First-principles data

[HSEsol+SOC] InPtRhHf (100) surface in I4̄m2, thickness t = 6.3 Å: calculated bandgap = 0.00 eV